DFT results

InSb, uniaxially strained by +2.4% along [001] by WC -> strain energy 2.103 meV atom⁻¹, tension-positive uniaxial stress 0.923 GPa
monoclinic YScGe2O7 (C2, #5), -0.8% biaxial strain parallel to (001) by r²SCAN -> strain energy 1.048 meV atom⁻¹, mean in-plane normal stress in the tension-positive convention -1.610 GPa
orthorhombic InAl3P3As (Pmm2, #25), +1.5% biaxial strain parallel to (001) by GFN1-xTB (tight binding) -> strain energy 2.435 meV atom⁻¹, mean in-plane normal stress in the tension-positive convention 1.134 GPa
orthorhombic GaAl2P3 (Imm2, #44), uniaxially strained by +2% along [100] by GGA-PBEsol -> strain energy 3.089 meV atom⁻¹, tension-positive uniaxial stress 2.454 GPa
trigonal Ge2Si (P-3m1, #164), (0001) biaxial strain, ε∥ = +1.5%, ε⊥ = 0 by r²SCAN -> strain energy 5.836 meV atom⁻¹, mean in-plane normal stress in the tension-positive convention 3.045 GPa
chalcopyrite-type CuPN2, uniaxially strained by -2.4% along [001] by PET-OMat-S+D3(BJ) (machine-learned potential) -> strain energy 3.184 meV atom⁻¹, tension-positive uniaxial stress -4.458 GPa
2H β-GaSe, uniaxially strained by +1.5% along [1-100] by PET-OMat-S+D3(BJ) (machine-learned potential) -> strain energy 1.405 meV atom⁻¹, tension-positive uniaxial stress 1.207 GPa
rhombohedral LaAlO3 (R-3c), -1.5% biaxial strain in the (0001) plane by r2SCAN+D3(BJ)-ATM -> strain energy 7.301 meV atom⁻¹, mean in-plane normal stress in the tension-positive convention -7.377 GPa
rhombohedral Sc3S2 (R-3m, #166), uniaxially strained by +1.2% along [0001] by SevenNet-l3i5 (machine-learned potential) -> strain energy 0.746 meV atom⁻¹, tension-positive uniaxial stress 1.028 GPa
monoclinic AgMnO2 (C2/m, #12), +2% biaxial strain parallel to (100) by PET-OMat-S (machine-learned potential) (remark: not the ground state) -> strain energy 6.644 meV atom⁻¹, mean in-plane normal stress in the tension-positive convention 4.199 GPa
Ba2AuP (Fm-3m), -0.75% biaxial strain in the (111) plane by MACE-MPA-0 (machine-learned potential) -> strain energy 0.565 meV atom⁻¹, mean in-plane normal stress in the tension-positive convention -0.389 GPa
AgCuGa2O4 (P-6m2), -1.2% biaxial strain in the (0001) plane by GGA-PBEsol -> strain energy 3.111 meV atom⁻¹, mean in-plane normal stress in the tension-positive convention -3.726 GPa
monoclinic Li2Ga2Se3Te (C2, #5), -2% biaxial strain parallel to (010) by r²SCAN -> strain energy 3.692 meV atom⁻¹, mean in-plane normal stress in the tension-positive convention -1.220 GPa
tetragonal KMg4SbBi2 (P4/mmm, #123), uniaxially strained by +1.6% along [001] by LAK -> strain energy 0.824 meV atom⁻¹, tension-positive uniaxial stress 0.536 GPa
monoclinic Nb4AsP3 (C2, #5), -0.75% biaxial strain parallel to (001) by PET-OMat-S (machine-learned potential) -> strain energy 2.364 meV atom⁻¹, mean in-plane normal stress in the tension-positive convention -3.090 GPa
NbVO5 (Ama2), +3.6% biaxial strain in the (001) plane, other dimensions held by MACE-MPA-0 (machine-learned potential) -> strain energy 22.22 meV atom⁻¹, mean in-plane normal stress in the tension-positive convention 4.541 GPa